Simulation summary

W₂S₃Se (No. 156), vanadium replacing W (site 2 of 4), 8.33% V by PBE+D3(BJ) => theoretical widest gap near the Fermi level 0.603 eV, theoretical gap between filled and empty levels 0.000 eV
TiIrO₄(010) slab (No. 65), 12.9 Å film by PBEsol+U => work function 5.81 eV
Ni₂InSb (No. 31) by DFT (PBE) => volume 17.2 Å³/atom
α-Si3N4 (P31c), Ga substituting for Si (site 2 of 2), 1 in 12 by SCAN (remark: doubtful: the moment doesn't fit the electron count, so bands are partly filled on this k-mesh) => net spin moment of the cell 0.771 μB, largest spin moment on one atom 0.125 μB
HfSeTe, Bi replacing Te in a sheet, 1 in 12 by DFT (PBEsol) => lattice constant a 3.770 Å, height between the outermost atoms 3.584 Å, mean distance from the doped site to its 3 nearest neighbours 3.039 Å, change in area per atom -1.337 %
In₂AlPAs₂ (No. 44) by DFT (PBEsol) => hole mass (harmonic mean over directions) 0.109 m_e, shear modulus (Hill average) 32.20 GPa, Young's modulus (Hill average) 82.87 GPa, Poisson's ratio (Hill average) 0.287, Vickers hardness (empirical estimate) 4.862 GPa
HfTa₂NbC₄ (No. 12), neutral missing Ta atom, 32-atom cell, from the pure elements by DFT (PBEsol) => defect formation energy 5.45 eV
AlInI₆O₁₈ (No. 143) by MS2 => theoretical band gap 3.59 eV
tetragonal rutile VO₂(100) slab, 6.9 Å film by MACE-MPA-0 (machine-learned potential) => surface energy 0.83 J/m2
Ta2O5 (Cmmm), (010) surface, 19.7 Å film by DFT (PBE) => surface energy 0.59 J/m2
Hg2Zn3S4Se (Imm2), (010) surface, 4.0 Å film by SCAN => ionization energy 5.55 eV
beta-Li3PO4 (Pmn21), Mn substituting for Li (site 1 of 2), 16.7% Mn by r2SCAN meta-GGA => lattice constant a 6.207 Å, lattice constant b 5.252 Å, lattice constant c 4.863 Å, mean distance from the doped site to its 4 nearest neighbours 2.123 Å, change in volume per atom 4.014 %
CdZnO2 (R3m) by DFT (PBEsol) => energy of formation -1.20 eV/atom
AlGaAs₂ (No. 156) by PET-OMAD-S+D3(BJ) (machine-learned potential) => volume 22.1 Å³/atom
TiTaS₂(100) slab (No. 44), 8.2 Å film by DFT (PBEsol) => density of states within about 0.2 eV of the Fermi level 0.811 states/eV per atom
Rb₅H₄Cl(001) slab (No. 139), 12.4 Å film by HSE06@PBE => electron affinity 0.72 eV
Co(001) slab (No. 225), 12.1 Å film by MEAM (force field) => surface energy 2.11 J/m2; vs experiment: Co (Fm-3m): mean surface energy 2.282 J/m² (high temperature, near melting point)
CdHgS₂(11-20) slab (No. 160), 8.4 Å film by PET-OMat-S (machine-learned potential) => surface energy 0.25 J/m2
Cs2SiF6 (Fm-3m), (110) surface, 9.4 Å film by DFT (PBE) => electron affinity 0.80 eV
ω-Zr(0001) slab, 14.5 Å film by EAM (force field) => surface energy 1.68 J/m2; vs experiment: Zr (α (hcp), P63/mmc): mean surface energy 1.9 J/m²
HfTiO₄ (No. 7), neutral missing O atom (next to 2 Hf and 2 Ti), 24-atom cell, from the pure elements by AM05 (remark: doubtful: it includes the strain energy of another functional's geometry) => defect formation energy 5.74 eV
Ga₂SeS, two-dimensional structure by HSEsol (remark: doubtful) => ionization energy 6.56 eV
AlNbO₄(100) slab (No. 4), 4.9 Å film by DFT (PBEsol) => mean distance to the nearest neighbour 1.838 Å, distance between the film's outermost nuclei 4.419 Å, shortest distance between two atoms 1.795 Å
NaLiTaNbO₆ (No. 146) by DFT (PBE) => mean electron mass 1.20 m_e